Relaxed structures from a DFT study of interstitial F at the coincidence interface of IrAl(110) with O-terminated α-quartz SiO2(0001)

They can include metastable forms and reference structures, such as a clean host or a free molecule. Learned potentials proposed many of the starting structures, and made any amorphous part.

A periodic cell (Al63FIr63O72Si30), relaxed in r2SCAN with the first 38 atoms held:
229
Lattice="0 8.4671 0 -14.9678 0 0 -0.5509 -0.9643 24.3807" pbc="T T T"
Al -13.237 5.798 0.03
Ir -11.654 3.869 0.143
Al -4.306 5.952 0.079
Ir -8.662 8.091 0.149
Ir -5.742 3.913 0.219
Ir -14.893 3.962 0.206
Ir -8.649 4.043 0.19
Ir -2.746 4.045 0.237
Ir -14.695 8.234 0.212
Ir -11.917 8.236 0.198
Ir -2.844 8.154 0.217
Ir -5.69 8.269 0.213
Si -12.215 1.579 21.498
Si -9.733 5.807 21.552
Si -14.733 5.739 21.717
Si -7.29 1.727 21.75
Si -2.18 1.705 21.793
Si -4.706 5.992 21.775
O -13.592 0.952 21.983
O -0.994 4.904 22.312
O -10.976 5.304 22.412
O -5.91 1.82 22.624
O -8.476 5.984 22.592
O -3.346 6.146 22.655
O -8.473 1.477 22.832
O -11.264 1.665 22.831
O -3.3 1.253 22.92
O -0.937 1.65 22.893
O -5.817 5.534 22.92
O -13.713 5.913 22.992
Al -14.182 0.908 23.604
Al -2.096 5.154 23.636
Al -4.886 0.878 23.799
Al -7.585 5.045 23.811
Al -10.874 5.057 24.145
Al -10.785 0.637 24.218
Al -1.925 0.715 24.338
Al -7.863 0.76 24.372
Ir -8.786 1.668 2.15
Al -13.243 3.77 2.091
Al -10.246 3.797 2.137
Al -10.273 8.02 2.073
Al -1.275 8.025 2.142
Ir -14.777 1.72 2.194
Ir -11.752 1.678 2.18
Ir -5.791 1.693 2.21
Ir -2.797 1.683 2.183
Al -7.273 3.807 2.175
Al -4.279 3.785 2.193
Al -1.306 3.819 2.224
Ir -14.753 5.91 2.182
Ir -11.769 5.907 2.153
Ir -8.789 5.921 2.18
Ir -5.796 5.918 2.193
Ir -2.781 5.942 2.232
Al -13.283 8.047 2.21
Al -7.269 8.014 2.166
Al -4.289 8.047 2.22
Al -13.267 1.7 4.242
Al -10.296 1.69 4.23
Al -7.29 1.688 4.248
Al -1.303 1.697 4.243
Al -13.28 5.922 4.235
Al -10.272 5.923 4.236
Al -4.297 1.693 4.265
Ir -14.761 3.804 4.301
Ir -11.778 3.813 4.273
Ir -8.786 3.789 4.282
Ir -5.8 3.807 4.303
Ir -2.805 3.811 4.302
Al -7.309 5.927 4.254
Al -4.301 5.931 4.255
Al -1.287 5.935 4.265
Ir -11.775 8.023 4.273
Ir -8.796 8.045 4.275
Ir -5.8 8.034 4.3
Ir -2.792 8.042 4.307
Ir -14.777 8.05 4.293
Ir -14.782 1.686 6.374
Ir -11.784 1.687 6.352
Ir -8.8 1.694 6.353
Ir -5.802 1.677 6.368
Ir -2.804 1.694 6.356
Al -13.285 3.811 6.423
Al -10.295 3.809 6.412
Al -7.288 3.808 6.431
Al -4.322 3.807 6.409
Al -1.296 3.807 6.411
Ir -14.785 5.934 6.368
Ir -11.786 5.923 6.355
Ir -8.794 5.916 6.362
Ir -5.804 5.929 6.368
Ir -2.805 5.919 6.362
Al -13.283 8.043 6.416
Al -10.295 8.041 6.383
Al -7.306 8.039 6.414
Al -4.29 8.041 6.422
Al -1.326 8.049 6.434
Ir -2.828 3.817 8.422
Ir -8.82 8.06 8.435
Al -13.28 1.723 8.476
Al -10.321 1.701 8.497
Al -7.305 1.716 8.487
Al -4.281 1.686 8.509
Al -1.343 1.695 8.526
Ir -14.817 3.815 8.48
Ir -11.78 3.827 8.459
Ir -8.803 3.813 8.468
Ir -5.773 3.811 8.473
Al -13.333 5.904 8.483
Al -10.285 5.929 8.492
Al -7.288 5.912 8.523
Al -4.301 5.946 8.498
Al -1.34 5.944 8.516
Ir -11.789 8.03 8.468
Ir -5.822 8.041 8.465
Ir -14.773 8.054 8.483
Ir -2.819 8.061 8.474
Ir -14.787 1.734 10.485
Ir -8.847 1.708 10.526
Ir -5.763 1.671 10.484
Ir -11.825 1.782 10.482
Ir -11.828 5.889 10.479
Ir -5.792 5.889 10.547
Ir -14.852 5.952 10.502
Ir -8.761 5.967 10.528
Al -7.347 -0.359 10.605
Ir -2.853 1.51 10.64
Ir -2.842 6.139 10.568
Ir -13.313 -0.394 10.703
Ir -4.12 3.839 10.93
Ir -1.455 3.82 10.881
Al -10.243 3.859 10.875
Al -7.234 3.644 11.138
Al -13.458 3.834 11.106
Al -10.467 7.975 11.079
Al -1.124 -0.373 11.323
Al -4.524 7.923 11.325
Al -7.255 5.895 12.536
Al -4.564 1.801 12.613
Al -9.409 1.444 12.778
F -10.475 4.11 12.775
Al -2.198 5.144 12.816
Al -11.811 5.289 12.801
Al -1.157 2.206 12.855
O -10.34 -0.048 13.026
O -13.111 4.063 12.99
O -7.464 4.164 13.04
O -4.838 -0.009 13.106
O -1.122 0.243 13.092
O -2.251 3.631 13.819
O -6.873 6.885 13.863
O -14.828 2.376 14.002
O -2.071 6.445 13.96
O -11.768 6.43 14.064
O -9.072 2.337 14.175
O -4.501 2.411 14.209
Si -5.802 -0.511 14.369
Si -13.775 3.484 14.405
Si -8.207 3.662 14.44
Si -10.983 7.769 14.421
Si -1.349 7.786 14.46
O -6.622 0.751 14.945
Si -3.483 3.421 14.891
O -9.071 4.909 14.992
O -11.91 0.426 15.097
O -14.456 4.762 15.116
O -4.225 4.815 15.211
O -15.016 7.326 15.342
O -2.193 0.351 15.393
O -12.582 2.936 15.365
O -9.747 7.425 15.411
O -4.882 7.343 15.543
O -7.098 3.284 15.554
Si -14.523 5.996 16.148
Si -9.345 6.03 16.13
Si -12.031 1.636 16.165
Si -6.792 1.81 16.154
O -2.764 2.841 16.207
Si -4.43 5.996 16.294
Si -2.143 1.407 16.615
O -10.585 1.941 16.817
O -13.076 6.265 16.809
O -5.424 1.934 16.993
O -7.999 6.295 16.971
O -3.04 6.285 17.039
O -8.004 1.325 17.108
O -0.639 1.654 17.101
O -10.544 5.526 17.088
O -13.043 1.205 17.351
O -5.51 5.568 17.416
O -0.568 5.576 17.351
O -3.092 0.895 17.818
Si -9.432 1.451 17.844
Si -11.948 5.763 17.856
Si -6.976 5.71 18.065
Si -1.967 5.786 18.124
Si -14.417 1.434 18.16
Si -4.553 1.437 18.247
O -9.805 0.018 18.491
O -7.456 4.264 18.584
O -12.376 4.369 18.55
O -5.312 0.197 18.91
O -2.485 4.443 18.872
O -11.794 6.883 19.004
O -14.772 0.135 19.052
O -9.325 2.515 19.057
O -14.319 2.722 19.126
O -4.414 2.661 19.291
O -1.833 6.923 19.252
O -6.96 6.696 19.352
Si -10.778 -0.524 19.671
Si -8.432 3.667 19.725
Si -13.276 3.789 19.762
Si -6.191 -0.533 20.023
Si -0.906 -0.497 20.04
Si -3.482 3.788 19.956
O -11.582 0.71 20.3
O -9.387 4.795 20.337
O -14.096 5 20.438
O -4.468 4.889 20.628
O -7.22 0.488 20.711
O -1.906 0.627 20.651
O -12.381 3.072 20.889
O -7.508 3.091 20.927
O -9.948 7.253 20.86
O -2.601 3.089 21.126
O -5.16 7.397 21.158
O -15.163 7.222 21.265

A periodic cell (Al63FIr63O72Si30), relaxed in r2SCAN with the first 38 atoms held:
229
Lattice="0 8.4671 0 -14.9678 0 0 -0.5509 -0.9643 24.3807" pbc="T T T"
Al -13.237 5.798 0.03
Ir -11.654 3.869 0.143
Al -4.306 5.952 0.079
Ir -8.662 8.091 0.149
Ir -5.742 3.913 0.219
Ir -14.893 3.962 0.206
Ir -8.649 4.043 0.19
Ir -2.746 4.045 0.237
Ir -14.695 8.234 0.212
Ir -11.917 8.236 0.198
Ir -2.844 8.154 0.217
Ir -5.69 8.269 0.213
Si -12.215 1.579 21.498
Si -9.733 5.807 21.552
Si -14.733 5.739 21.717
Si -7.29 1.727 21.75
Si -2.18 1.705 21.793
Si -4.706 5.992 21.775
O -13.592 0.952 21.983
O -0.994 4.904 22.312
O -10.976 5.304 22.412
O -5.91 1.82 22.624
O -8.476 5.984 22.592
O -3.346 6.146 22.655
O -8.473 1.477 22.832
O -11.264 1.665 22.831
O -3.3 1.253 22.92
O -0.937 1.65 22.893
O -5.817 5.534 22.92
O -13.713 5.913 22.992
Al -14.182 0.908 23.604
Al -2.096 5.154 23.636
Al -4.886 0.878 23.799
Al -7.585 5.045 23.811
Al -10.874 5.057 24.145
Al -10.785 0.637 24.218
Al -1.925 0.715 24.338
Al -7.863 0.76 24.372
Ir -8.786 1.664 2.149
Al -13.245 3.765 2.09
Al -10.247 3.791 2.137
Al -10.274 8.015 2.073
Al -1.276 8.019 2.144
Ir -14.779 1.714 2.196
Ir -11.754 1.673 2.179
Ir -5.79 1.688 2.212
Ir -2.797 1.678 2.185
Al -7.273 3.801 2.174
Al -4.278 3.78 2.193
Al -1.306 3.814 2.226
Ir -14.755 5.906 2.184
Ir -11.772 5.901 2.156
Ir -8.79 5.916 2.18
Ir -5.793 5.913 2.194
Ir -2.78 5.937 2.236
Al -13.285 8.041 2.211
Al -7.269 8.008 2.166
Al -4.287 8.041 2.221
Al -13.27 1.691 4.242
Al -10.298 1.681 4.227
Al -7.29 1.68 4.247
Al -1.307 1.689 4.245
Al -13.284 5.916 4.237
Al -10.275 5.916 4.235
Al -7.304 5.918 4.248
Al -4.295 1.684 4.268
Ir -14.763 3.796 4.304
Ir -11.782 3.804 4.276
Ir -8.787 3.779 4.28
Ir -5.799 3.798 4.303
Ir -2.805 3.802 4.305
Al -4.3 5.923 4.261
Al -1.286 5.927 4.274
Ir -14.779 8.044 4.299
Ir -11.778 8.016 4.273
Ir -8.796 8.037 4.273
Ir -5.799 8.025 4.302
Ir -2.79 8.034 4.314
Ir -11.787 1.673 6.349
Ir -8.804 1.68 6.349
Ir -8.788 5.902 6.347
Ir -14.787 1.676 6.375
Ir -5.8 1.664 6.37
Ir -2.805 1.683 6.366
Al -13.287 3.804 6.43
Al -10.296 3.796 6.408
Al -7.289 3.795 6.429
Al -4.325 3.796 6.412
Al -1.295 3.8 6.414
Ir -14.779 5.922 6.378
Ir -11.791 5.916 6.356
Ir -5.808 5.915 6.373
Ir -2.805 5.908 6.367
Al -13.288 8.029 6.428
Al -10.301 8.028 6.384
Al -7.304 8.025 6.41
Al -4.29 8.028 6.429
Al -1.321 8.035 6.45
Ir -2.829 3.818 8.422
Al -10.265 5.918 8.433
Ir -8.814 8.035 8.424
Al -13.303 1.717 8.454
Al -10.318 1.691 8.485
Al -7.305 1.698 8.47
Al -4.285 1.675 8.52
Al -1.34 1.686 8.526
Ir -14.821 3.825 8.491
Ir -11.775 3.811 8.458
Ir -8.797 3.798 8.461
Ir -5.777 3.796 8.477
Al -13.324 5.904 8.529
Al -7.305 5.895 8.545
Al -4.309 5.935 8.503
Al -1.331 5.946 8.528
Ir -14.771 8.037 8.502
Ir -11.794 8.026 8.481
Ir -5.828 8.021 8.471
Ir -2.824 8.04 8.486
Ir -11.87 1.711 10.432
Ir -11.725 5.845 10.437
Ir -5.796 1.641 10.48
Ir -14.79 1.695 10.486
Ir -8.858 1.666 10.496
Al -7.37 -0.404 10.613
Ir -2.861 1.455 10.632
Ir -14.851 5.88 10.582
Ir -8.831 5.934 10.551
Ir -5.803 5.851 10.554
Ir -2.835 6.095 10.574
Ir -13.276 8.01 10.812
Ir -1.487 3.745 10.873
Al -10.302 3.801 10.932
Ir -4.134 3.789 10.901
Al -13.413 3.77 11.089
Al -10.427 8.002 11.144
Al -7.271 3.611 11.15
Al -4.538 7.891 11.313
Al -1.066 -0.394 11.359
Al -7.291 5.88 12.542
Al -12.934 6.053 12.548
Al -4.568 1.781 12.599
F -10.642 3.272 12.695
Al -9.689 1.713 12.772
Al -2.104 5.159 12.809
Al -1.06 2.21 12.876
O -13.201 4.271 12.938
O -10.455 0.083 12.997
O -7.453 4.142 13.034
O -4.854 -0.015 13.084
O -1.112 0.286 13.124
O -2.184 3.652 13.824
O -12.17 6.712 13.936
O -6.886 6.884 13.855
O -14.715 2.423 13.994
O -2.036 6.468 13.954
O -8.9 2.218 14.2
O -4.442 2.413 14.178
Si -5.809 -0.514 14.357
Si -13.718 3.596 14.378
Si -8.159 3.607 14.448
Si -11.14 7.854 14.354
Si -1.356 7.819 14.484
Si -3.441 3.433 14.869
O -9.108 4.818 14.945
O -6.578 0.754 14.969
O -11.892 0.576 15.12
O -14.466 4.838 15.095
O -4.199 4.817 15.188
O -9.926 7.288 15.264
O -2.221 0.363 15.411
O -12.527 3.083 15.361
O -15.023 7.381 15.374
O -4.859 7.335 15.501
O -7.041 3.308 15.578
Si -9.433 5.962 16.045
Si -12.01 1.777 16.184
Si -6.773 1.818 16.165
O -2.754 2.859 16.205
Si -14.54 6.039 16.166
Si -4.451 5.988 16.272
Si -2.145 1.426 16.627
O -10.561 2.043 16.848
O -13.102 6.298 16.84
O -8.097 6.283 16.9
O -5.409 1.94 17.011
O -10.598 5.464 17.047
O -7.997 1.34 17.111
O -0.635 1.663 17.092
O -3.093 6.279 17.075
O -5.588 5.578 17.34
O -0.603 5.588 17.338
O -13.032 1.332 17.36
O -3.076 0.92 17.843
Si -9.424 1.476 17.852
Si -11.967 5.748 17.854
Si -7.049 5.734 17.997
Si -1.99 5.793 18.131
Si -14.421 1.463 18.163
Si -4.545 1.443 18.265
O -9.833 0.035 18.462
O -12.415 4.354 18.537
O -7.491 4.292 18.569
O -5.296 0.196 18.92
O -2.48 4.444 18.887
O -14.759 0.141 19.034
O -11.768 6.854 19.007
O -9.298 2.492 19.101
O -14.366 2.728 19.164
O -1.831 6.935 19.25
O -4.418 2.663 19.313
O -7.009 6.743 19.27
Si -10.773 -0.526 19.662
Si -8.42 3.673 19.735
Si -13.294 3.784 19.767
Si -6.214 -0.535 19.999
Si -0.893 -0.489 20.031
Si -3.479 3.789 19.968
O -11.586 0.695 20.305
O -9.39 4.785 20.348
O -14.09 5.008 20.442
O -1.891 0.636 20.646
O -4.466 4.889 20.631
O -7.227 0.494 20.703
O -9.932 7.252 20.848
O -12.382 3.068 20.88
O -7.484 3.103 20.933
O -2.6 3.093 21.139
O -5.2 7.372 21.139
O -15.157 7.223 21.257

A periodic cell (Al63FIr63O72Si30), relaxed in r2SCAN with the first 38 atoms held:
229
Lattice="0 8.4671 0 -14.9678 0 0 -0.5509 -0.9643 24.3807" pbc="T T T"
Al -13.237 5.798 0.03
Ir -11.654 3.869 0.143
Al -4.306 5.952 0.079
Ir -8.662 8.091 0.149
Ir -5.742 3.913 0.219
Ir -14.893 3.962 0.206
Ir -8.649 4.043 0.19
Ir -2.746 4.045 0.237
Ir -14.695 8.234 0.212
Ir -11.917 8.236 0.198
Ir -2.844 8.154 0.217
Ir -5.69 8.269 0.213
Si -12.215 1.579 21.498
Si -9.733 5.807 21.552
Si -14.733 5.739 21.717
Si -7.29 1.727 21.75
Si -2.18 1.705 21.793
Si -4.706 5.992 21.775
O -13.592 0.952 21.983
O -0.994 4.904 22.312
O -10.976 5.304 22.412
O -5.91 1.82 22.624
O -8.476 5.984 22.592
O -3.346 6.146 22.655
O -8.473 1.477 22.832
O -11.264 1.665 22.831
O -3.3 1.253 22.92
O -0.937 1.65 22.893
O -5.817 5.534 22.92
O -13.713 5.913 22.992
Al -14.182 0.908 23.604
Al -2.096 5.154 23.636
Al -4.886 0.878 23.799
Al -7.585 5.045 23.811
Al -10.874 5.057 24.145
Al -10.785 0.637 24.218
Al -1.925 0.715 24.338
Al -7.863 0.76 24.372
Ir -8.786 1.67 2.148
Al -13.246 3.77 2.089
Al -10.246 3.798 2.135
Al -10.273 8.021 2.075
Al -1.277 8.025 2.145
Ir -14.781 1.719 2.194
Ir -11.754 1.678 2.178
Ir -5.789 1.694 2.211
Ir -2.797 1.683 2.186
Al -7.271 3.808 2.173
Al -4.278 3.787 2.193
Al -1.308 3.821 2.225
Ir -14.756 5.912 2.183
Ir -11.771 5.907 2.155
Ir -8.789 5.922 2.181
Ir -5.793 5.92 2.194
Ir -2.781 5.943 2.236
Al -13.285 8.047 2.212
Al -7.268 8.016 2.168
Al -4.288 8.048 2.224
Al -13.274 1.699 4.236
Al -10.297 1.689 4.227
Al -7.289 1.688 4.247
Al -1.308 1.697 4.246
Al -13.284 5.926 4.236
Al -10.274 5.929 4.234
Al -7.303 5.932 4.249
Al -4.296 1.693 4.271
Ir -14.766 3.805 4.301
Ir -11.783 3.813 4.269
Ir -8.785 3.789 4.277
Ir -5.797 3.81 4.302
Ir -2.805 3.812 4.307
Al -4.299 5.935 4.264
Al -1.289 5.937 4.274
Ir -11.777 8.026 4.273
Ir -8.795 8.049 4.274
Ir -5.799 8.036 4.306
Ir -2.793 8.044 4.318
Ir -14.781 8.052 4.298
Ir -11.796 1.684 6.339
Ir -8.801 1.692 6.349
Ir -8.787 5.922 6.346
Ir -14.787 1.688 6.377
Ir -5.803 1.68 6.373
Ir -2.805 1.696 6.368
Al -13.297 3.816 6.415
Al -10.296 3.813 6.389
Al -7.277 3.812 6.416
Al -4.324 3.812 6.414
Al -1.296 3.812 6.417
Ir -14.782 5.934 6.376
Ir -11.79 5.931 6.354
Ir -5.806 5.933 6.374
Ir -2.805 5.923 6.373
Al -13.291 8.041 6.422
Al -10.294 8.04 6.398
Al -7.305 8.041 6.425
Al -4.298 8.044 6.445
Al -1.323 8.048 6.453
Al -10.356 1.701 8.445
Ir -11.78 3.827 8.426
Ir -8.791 3.819 8.425
Ir -2.829 3.837 8.428
Al -10.256 5.94 8.445
Al -13.296 1.731 8.473
Al -7.307 1.716 8.49
Al -4.279 1.694 8.511
Al -1.341 1.703 8.529
Ir -14.818 3.836 8.49
Ir -5.777 3.827 8.478
Al -13.33 5.916 8.522
Al -7.305 5.926 8.542
Al -4.308 5.958 8.51
Al -1.322 5.959 8.538
Ir -11.807 8.036 8.486
Ir -5.837 8.046 8.492
Ir -14.771 8.05 8.499
Ir -8.811 8.058 8.453
Ir -2.82 8.058 8.494
Ir -8.92 1.722 10.441
Ir -11.745 5.838 10.433
Ir -14.797 1.707 10.491
Ir -5.77 1.675 10.472
Ir -11.852 1.772 10.463
Ir -8.798 5.956 10.547
Ir -2.861 1.479 10.643
Ir -14.818 5.888 10.597
Ir -5.812 5.893 10.553
Ir -2.824 6.114 10.577
Al -10.266 3.826 10.701
Ir -13.281 -0.419 10.819
Al -7.383 -0.325 10.814
Ir -4.126 3.813 10.907
Ir -1.479 3.768 10.877
Al -7.298 3.642 11.074
Al -13.383 3.757 11.127
Al -10.54 7.992 11.085
Al -4.519 7.906 11.322
Al -1.069 -0.391 11.36
Al -4.585 1.774 12.614
Al -7.098 5.823 12.604
Al -12.941 6.047 12.551
F -7.704 0.03 12.712
Al -9.097 1.149 12.768
Al -2.106 5.159 12.817
Al -1.071 2.212 12.878
O -10.384 -0.093 12.964
O -7.485 4.107 12.987
O -13.146 4.247 12.955
O -4.842 -0.03 13.109
O -1.097 0.28 13.123
O -2.203 3.641 13.82
O -9.117 2.294 14.029
O -14.724 2.433 13.992
O -2.022 6.466 13.961
O -6.608 6.603 14.038
O -12.196 6.687 13.955
O -4.475 2.421 14.191
Si -11.137 7.813 14.339
Si -13.712 3.59 14.384
Si -8.247 3.587 14.373
Si -5.722 7.882 14.418
Si -1.34 7.819 14.487
Si -3.459 3.437 14.872
O -9.14 4.814 14.922
O -6.6 0.635 15.014
O -11.871 0.576 15.059
O -14.459 4.842 15.087
O -4.195 4.835 15.185
O -9.938 7.278 15.294
O -2.198 0.382 15.399
O -12.53 3.073 15.37
O -15.018 7.379 15.393
O -7.14 3.197 15.484
O -4.711 7.41 15.584
Si -9.43 5.943 16.05
Si -12.004 1.748 16.152
Si -6.796 1.762 16.153
O -2.767 2.864 16.207
Si -14.514 6.036 16.169
Si -4.404 5.999 16.29
Si -2.148 1.433 16.624
O -10.563 2.015 16.836
O -13.065 6.292 16.823
O -8.084 6.26 16.884
O -5.439 1.962 16.997
O -8.01 1.302 17.116
O -0.644 1.674 17.107
O -10.574 5.438 17.071
O -3.037 6.218 17.091
O -13.037 1.291 17.32
O -5.569 5.596 17.334
O -0.543 5.575 17.369
O -3.098 0.915 17.821
Si -9.433 1.465 17.855
Si -11.952 5.738 17.857
Si -7.032 5.734 17.989
Si -14.409 1.45 18.149
Si -4.56 1.459 18.244
Si -1.936 5.767 18.156
O -9.837 0.028 18.474
O -12.411 4.35 18.541
O -7.472 4.292 18.566
O -5.312 0.223 18.918
O -2.425 4.425 18.921
O -14.748 0.131 19.027
O -11.768 6.844 19.013
O -9.299 2.503 19.085
O -14.338 2.709 19.156
O -4.409 2.685 19.283
O -7.005 6.75 19.258
O -1.813 6.929 19.259
Si -10.78 -0.531 19.67
Si -8.415 3.676 19.726
Si -13.289 3.779 19.769
Si -6.215 -0.53 19.995
Si -0.879 -0.486 20.033
Si -3.471 3.791 19.968
O -11.594 0.695 20.302
O -9.381 4.791 20.343
O -14.097 4.998 20.442
O -1.878 0.644 20.641
O -4.458 4.896 20.624
O -7.232 0.488 20.71
O -12.377 3.072 20.888
O -7.485 3.098 20.926
O -9.939 7.255 20.859
O -5.198 7.37 21.13
O -2.618 3.091 21.154
O -15.146 7.228 21.262

A periodic cell (Al63FIr63O72Si30), relaxed in r2SCAN with the first 38 atoms held:
229
Lattice="0 8.4671 0 -14.9678 0 0 -0.5509 -0.9643 24.3807" pbc="T T T"
Al -13.237 5.798 0.03
Ir -11.654 3.869 0.143
Al -4.306 5.952 0.079
Ir -8.662 8.091 0.149
Ir -5.742 3.913 0.219
Ir -14.893 3.962 0.206
Ir -8.649 4.043 0.19
Ir -2.746 4.045 0.237
Ir -14.695 8.234 0.212
Ir -11.917 8.236 0.198
Ir -2.844 8.154 0.217
Ir -5.69 8.269 0.213
Si -12.215 1.579 21.498
Si -9.733 5.807 21.552
Si -14.733 5.739 21.717
Si -7.29 1.727 21.75
Si -2.18 1.705 21.793
Si -4.706 5.992 21.775
O -13.592 0.952 21.983
O -0.994 4.904 22.312
O -10.976 5.304 22.412
O -5.91 1.82 22.624
O -8.476 5.984 22.592
O -3.346 6.146 22.655
O -8.473 1.477 22.832
O -11.264 1.665 22.831
O -3.3 1.253 22.92
O -0.937 1.65 22.893
O -5.817 5.534 22.92
O -13.713 5.913 22.992
Al -14.182 0.908 23.604
Al -2.096 5.154 23.636
Al -4.886 0.878 23.799
Al -7.585 5.045 23.811
Al -10.874 5.057 24.145
Al -10.785 0.637 24.218
Al -1.925 0.715 24.338
Al -7.863 0.76 24.372
Ir -8.783 1.668 2.149
Al -13.242 3.769 2.09
Al -10.244 3.796 2.136
Al -10.272 8.02 2.075
Al -1.272 8.024 2.145
Ir -14.774 1.718 2.197
Ir -11.75 1.677 2.182
Ir -5.785 1.693 2.21
Ir -2.791 1.682 2.186
Al -7.269 3.806 2.172
Al -4.273 3.785 2.192
Al -1.303 3.819 2.225
Ir -14.75 5.91 2.185
Ir -11.768 5.906 2.157
Ir -8.787 5.921 2.18
Ir -5.789 5.918 2.193
Ir -2.774 5.942 2.234
Al -13.281 8.046 2.213
Al -7.266 8.014 2.166
Al -4.283 8.046 2.221
Al -13.265 1.697 4.245
Al -10.291 1.687 4.229
Al -7.282 1.686 4.245
Al -1.298 1.695 4.248
Al -13.276 5.924 4.239
Al -10.269 5.925 4.237
Al -7.299 5.928 4.247
Al -4.287 1.691 4.268
Ir -14.757 3.803 4.304
Ir -11.776 3.813 4.277
Ir -8.78 3.787 4.276
Ir -5.789 3.807 4.298
Ir -2.796 3.81 4.305
Al -4.291 5.932 4.257
Al -1.279 5.935 4.273
Ir -11.771 8.023 4.279
Ir -8.791 8.045 4.273
Ir -5.791 8.033 4.3
Ir -2.782 8.042 4.314
Ir -14.771 8.05 4.303
Ir -8.791 1.691 6.348
Ir -8.781 5.916 6.348
Ir -14.775 1.685 6.383
Ir -11.778 1.683 6.35
Ir -5.791 1.673 6.368
Ir -2.795 1.693 6.366
Al -13.287 3.809 6.421
Al -10.286 3.806 6.395
Al -7.265 3.806 6.405
Al -4.312 3.806 6.41
Al -1.286 3.808 6.417
Ir -14.771 5.933 6.379
Ir -11.784 5.928 6.369
Ir -5.793 5.93 6.367
Ir -2.794 5.919 6.367
Al -13.276 8.043 6.438
Al -10.294 8.04 6.394
Al -7.295 8.038 6.409
Al -4.278 8.041 6.428
Al -1.309 8.047 6.454
Ir -11.766 3.814 8.441
Ir -8.773 3.814 8.428
Ir -2.819 3.829 8.425
Ir -8.797 8.053 8.431
Al -13.282 1.733 8.485
Al -10.301 1.699 8.489
Al -7.303 1.713 8.487
Al -4.276 1.689 8.519
Al -1.332 1.701 8.532
Ir -14.805 3.833 8.49
Ir -5.767 3.807 8.466
Al -13.309 5.923 8.52
Al -10.261 5.947 8.451
Al -7.273 5.912 8.525
Al -4.296 5.947 8.504
Al -1.324 5.955 8.523
Ir -5.814 8.039 8.469
Ir -14.757 8.053 8.512
Ir -11.786 8.071 8.51
Ir -2.811 8.055 8.486
Ir -11.753 5.826 10.448
Ir -14.784 1.701 10.497
Ir -11.815 1.702 10.486
Ir -8.882 1.679 10.527
Ir -5.785 1.662 10.487
Ir -8.763 5.951 10.529
Al -7.344 -0.371 10.619
Ir -2.86 1.475 10.638
Al -10.206 3.848 10.615
Ir -14.838 5.889 10.552
Ir -5.786 5.868 10.553
Ir -2.821 6.114 10.575
Ir -13.306 8.015 10.849
Ir -4.122 3.812 10.912
Ir -1.471 3.766 10.881
Al -13.428 3.784 11.105
Al -7.267 3.608 11.178
Al -10.394 7.898 11.169
Al -4.524 7.905 11.324
Al -1.082 -0.388 11.364
Al -7.274 5.894 12.541
Al -4.579 1.794 12.609
Al -12.906 6.064 12.575
Al -9.898 1.631 12.764
F -11.52 2.263 12.757
Al -2.145 5.155 12.817
Al -1.088 2.222 12.885
O -13.233 4.295 12.938
O -10.361 -0.111 13.012
O -7.457 4.158 13.027
O -4.849 -0.006 13.098
O -1.119 0.288 13.126
O -2.218 3.647 13.83
O -6.874 6.879 13.864
O -14.736 2.432 13.992
O -2.041 6.469 13.955
O -12.167 6.662 14.001
O -9.137 2.376 14.095
O -4.487 2.43 14.19
Si -5.816 -0.503 14.364
Si -13.734 3.6 14.379
Si -8.246 3.65 14.405
Si -11.134 7.814 14.385
Si -1.361 7.821 14.487
O -6.624 0.76 14.945
Si -3.476 3.442 14.878
O -9.122 4.909 14.914
O -11.889 0.59 15.063
O -14.49 4.838 15.1
O -4.22 4.837 15.187
O -2.231 0.373 15.404
O -12.559 3.093 15.381
O -9.961 7.331 15.388
O -15.033 7.383 15.385
O -7.158 3.278 15.541
O -4.879 7.362 15.53
Si -6.826 1.814 16.15
Si -9.438 5.979 16.088
Si -12.033 1.764 16.155
O -2.789 2.864 16.211
Si -14.542 6.038 16.171
Si -4.458 6.005 16.28
Si -2.175 1.43 16.626
O -13.096 6.285 16.838
O -10.596 2.026 16.85
O -8.089 6.279 16.925
O -5.465 1.964 16.999
O -8.036 1.314 17.097
O -0.672 1.674 17.11
O -10.585 5.428 17.083
O -3.088 6.283 17.066
O -13.066 1.293 17.316
O -5.581 5.578 17.357
O -0.599 5.597 17.355
O -3.127 0.913 17.82
Si -9.455 1.465 17.85
Si -11.97 5.731 17.861
Si -7.042 5.723 18.017
Si -14.434 1.447 18.15
Si -1.995 5.793 18.134
Si -4.59 1.454 18.245
O -9.85 0.023 18.467
O -12.427 4.34 18.538
O -7.489 4.275 18.568
O -5.341 0.207 18.902
O -2.494 4.441 18.879
O -14.774 0.121 19.017
O -11.78 6.839 19.017
O -9.312 2.489 19.092
O -14.356 2.701 19.165
O -4.438 2.667 19.299
O -7.006 6.72 19.299
O -1.852 6.929 19.262
Si -10.787 -0.536 19.666
Si -8.43 3.664 19.73
Si -13.301 3.771 19.769
Si -6.219 -0.539 20.005
Si -0.9 -0.496 20.029
Si -3.492 3.785 19.961
O -11.596 0.691 20.303
O -9.39 4.784 20.347
O -14.102 4.993 20.443
O -1.889 0.636 20.647
O -4.471 4.886 20.633
O -7.233 0.484 20.717
O -12.381 3.069 20.885
O -7.491 3.096 20.927
O -9.939 7.252 20.852
O -2.609 3.086 21.129
O -5.185 7.377 21.133
O -15.153 7.222 21.252
